Simulation summary

- TiSiC2 [R3m]: r2SCAN lowest optical phonon at the zone centre (negative if imaginary) 78.76 cm⁻¹, mean electronic relative permittivity 12.05, long-wavelength refractive index (mean over directions) 3.471